First-principles data

1. γ-gallium selenide (#160), sheet, 3-layer stack: vdW-DF-cx hole conductivity effective mass (directional harmonic mean) 2.897 mₑ